1. BaLaO [P4/nmm]: DFT (PBEsol) ΔHf -1.85 eV/atom
2. Al2TeS2 [I41md]: DFT (r2SCAN) ΔHf -1.03 eV/atom
3. Zr10Ga3Sb3 [P-62m]: DFT (r2SCAN) ΔHf -0.73 eV/atom
4. CaFe2O4-type SrSc2O4: DFT (r2SCAN) ΔHf -3.66 eV/atom
5. Rb3Br2Cl [P4/mmm]: r²SCAN+rVV10 ΔHf -2.08 eV/atom
6. Nb7W [I4/mmm]: DFT (r2SCAN) ΔHf -0.01 eV/atom
7. RbAlH2 [Cmcm]: r²SCAN+rVV10 ΔHf -0.26 eV/atom
8. NaSr2Si3O8(OH) [P-1]: DFT (r2SCAN) ΔHf -2.89 eV/atom
9. Al2S3 [P-3m1]: r²SCAN+rVV10 ΔHf -1.18 eV/atom [measured: Al2S3 (P61): formation enthalpy -172.9 kcal/mol (298 K, combustion microbomb calorimetry)]
10. Ag7Cd4AuSi4S16 [I-4]: DFT (r2SCAN) ΔHf -0.54 eV/atom
11. NiIn8As7S32 [C2]: r²SCAN+rVV10 ΔHf -0.27 eV/atom
12. La4PdCu3 [Pm]: DFT (r2SCAN) ΔHf -0.33 eV/atom